We ran rev-vdW-DF2 on NbWS₂Se₂ (P3m1) (remark: doubtful) and found that its density of states within about 0.4 eV of the Fermi level is 0.388 states/eV per atom.

When hafnium tungsten zirconium silicide (HfW₂ZrSi₄) (Pm) is calculated with r2SCAN+SOC, the density of states within about 0.4 eV of the Fermi level is 0.458 states/eV per atom.

When a neutral zirconium-site vacancy in TiP-type zirconium monoarsenide (P6₃/mmc) (32 atoms/cell) is calculated with PBEsol, the density of states within about 0.4 eV of the Fermi level is 0.392 states/eV per atom.

When tantalum on the zirconium site in Hf₂ZrBC₂ (P3m1) (1 of 4 replaced) is calculated with LDA, the density of states within about 0.4 eV of the Fermi level is 0.247 states/eV per atom.

When Al3S4 (Fd-3m) is calculated with r2SCAN (remark: doubtful), the density of states within about 0.4 eV of the Fermi level is 0.215 states/eV per atom.

When tin molybdenum sulfide (SnMoS₄) (Pmmn) is calculated with PBE+D3(BJ), the density of states within about 0.4 eV of the Fermi level is 0.372 states/eV per atom.

When a neutral Ti vacancy in WTiC2 (R-3m) (28-atom cell) is calculated with LAK, the density of states within about 0.4 eV of the Fermi level is 0.264 states/eV per atom.

When indium on the iridium site in iridium platinum silicide (IrPtSi₂) (P2₁/m) (1 of 8 replaced) is calculated with PBEsol, the density of states within about 0.4 eV of the Fermi level is 0.217 states/eV per atom.